DFT results

TlNbO4 (C2/c), (010) surface
functional: r²SCAN
ionization energy: 7.87 eV

Ca4Ni2RuC5 (C2/m)
functional: r²SCAN
remark: the magnetic order is undecided
net magnetic moment: 0.02 μB/atom